Compound; Case; Method; Remark; Fermi contact term for ⁶⁹Ga [MHz]; Anisotropic part (A∥ − a_iso)/2 of the ⁶⁹Ga hyperfine interaction [MHz]
hexagonal gallium mononitride; pair made of Mn replacing Ga and Sc replacing Ga, charge 0, spin 2, about Cs symmetry, nucleus: Ga with 4 N at 1.94 to 1.96 Å, 3.12 Å from the atom with the most spin, mean of 2 alike; PBEsol on HSE06 geometries; the isotropic part lacks core polarization; 13.2; 0.81